Computed values

A substitutional Bi impurity at the Se site (Bi_Se) in hexagonal cadmium selenide was studied in DD-RSH-CAM (remark: spin-orbit coupling matters here, and is left out; this method missed its lab check), where its (+/3+) thermodynamic transition level above the valence band edge equals 0.70 eV, its (+/3+) thermodynamic transition level below the conduction band edge equals 1.41 eV, its (0/+) thermodynamic transition level above the valence band edge equals 0.84 eV, its (0/+) thermodynamic transition level below the conduction band edge equals 1.26 eV, its (-/0) thermodynamic transition level above the valence band edge equals 1.35 eV and its (-/0) thermodynamic transition level below the conduction band edge equals 0.75 eV.
Sn on Y's site in cubic Y2O3 (space group Ia-3) (on the Y site with 6 O neighbours at a mean 2.28 Å, net spin 1 μB at charge 0 and 0 μB at charge -1) was studied in HSE06 (remark: one charge is never the lowest (negative U)), where its (-/0) thermodynamic transition level above the valence band edge equals 3.52 eV and its (-/0) thermodynamic transition level below the conduction band edge equals 2.14 eV.
Sn adatom defect on a suspended 1T-HfS2 monolayer was studied in r2SCAN+rVV10 + SOC (remark: a carrier spreads over the cell; such values missed their lab check), where its (+/2+) thermodynamic transition level above the valence band edge equals 0.92 eV, its (+/2+) thermodynamic transition level below the conduction band edge equals 0.64 eV, its ε(+2/+1) vs. vacuum equals -5.72 eV, its (0/+) thermodynamic transition level above the valence band edge equals 1.29 eV, its (0/+) thermodynamic transition level below the conduction band edge equals 0.27 eV and its ε(+1/0) vs. vacuum equals -5.35 eV.
The Ge–Ge complex (Ge_Al–Ge_Al) in alpha-aluminum oxide (space group R-3c, rhombohedral) (lowest-energy configuration for each charge state) was studied in HSE06 (remark: the pair may not be bound; its two charges lie on unlike sites or axes; not checked against measurements), where its (2-/0) thermodynamic transition level above the valence band edge equals 6.10 eV, its dε(0/-2)/dP, referenced to the VBM equals 37 meV/GPa and its ∂(E_CBM − ε(0/-2))/∂P equals 14 meV/GPa.
The H–H complex (H_i–H_i) in beta-silicon nitride (space group P63/m, hexagonal) (total magnetic moment 1 μB for q = -1 and 0 μB for q = -2, metastable configuration at q = -1) was studied in r²SCAN (remark: one charge is never the lowest (negative U); the pair isn't bound at some charges; this method missed its lab check), where its (2-/-) thermodynamic transition level above the valence band edge equals 1.97 eV and its (2-/-) thermodynamic transition level below the conduction band edge equals 3.02 eV.
A substitutional Rh impurity at the Y site (Rh_Y) in YAG (yttrium aluminum garnet) (space group Ia-3d, cubic) was studied in DD-RSH-CAM (remark: less sure for a partly filled d or f shell; the host's gap may be too wide), where its (+/2+) thermodynamic transition level above the valence band edge equals 1.72 eV, its (+/2+) thermodynamic transition level below the conduction band edge equals 6.36 eV, its (0/+) thermodynamic transition level above the valence band edge equals 2.51 eV, its (0/+) thermodynamic transition level below the conduction band edge equals 5.57 eV, its (-/0) thermodynamic transition level above the valence band edge equals 3.43 eV and its (-/0) thermodynamic transition level below the conduction band edge equals 4.65 eV.
Within DD-RSH-CAM, Ga on Mg's site in MgZn3Se4 (space group P-43m) (an ordered alloy) (remark: a lower state may be missing; a charge may not be stable; this method missed its lab check) is found to have a (-/+) thermodynamic transition level above the valence band edge of 3.27 eV and a (-/+) thermodynamic transition level below the conduction band edge of 0.10 eV.
Within DD-r2SCAN, Cl on C's site next to interstitial F in 4H-SiC (space group P63mc) (on the hexagonal site of C, net spin 1 μB at charge +1 and 0 μB at charge 0) is found to have a (0/+) thermodynamic transition level above the valence band edge of 2.70 eV and a (0/+) thermodynamic transition level below the conduction band edge of 0.80 eV.
Within HISS, the vacancy–vacancy complex (Va_O–Va_O) in α-quartz silicon dioxide (total magnetic moment 1 μB for q = +1 and 0 μB for q = 0, metastable configuration at q = 0) (remark: one charge is never the lowest (negative U); this method missed its lab check) is found to have a (0/+) thermodynamic transition level above the valence band edge of 6.07 eV and a (0/+) thermodynamic transition level below the conduction band edge of 2.91 eV.
Within r2SCAN with HSE06 band edges, an interstitial Pt atom (Pt_i) in alpha-gallium(III) oxide (remark: a lower state may be missing; spin-orbit coupling matters here, and is left out; less sure for a partly filled d or f shell; an unsure finite-size correction; a charge may not be stable; the host's gap may be too narrow; the guest may have taken a host atom's site) is found to have a (3+/4+) thermodynamic transition level above the valence band edge of 2.62 eV and a (3+/4+) thermodynamic transition level below the conduction band edge of 2.01 eV.
Within DD-PBE0 on r2SCAN geometries, interstitial Co in amorphous Hf2Si2O5N2 (energetically preferred site of each cell, arithmetic mean over cells) (remark: not checked against measurements; a learned potential made the glass) is found to have a (+/2+) thermodynamic transition level above the valence band edge of 3.21 eV, a (0/+) thermodynamic transition level above the valence band edge of 3.66 eV and a (-/0) thermodynamic transition level above the valence band edge of 3.90 eV.
Within HSE06, the Ca–H complex (Ca_Hf–H_i) in monoclinic hafnia (space group P21/c, monoclinic) (overall spin moment 1 μB when the defect charge is 0, 0 μB when it is -1) (remark: one charge is never the lowest (negative U)) is found to have a (-/0) thermodynamic transition level above the valence band edge of 0.69 eV and a (-/0) thermodynamic transition level below the conduction band edge of 5.03 eV.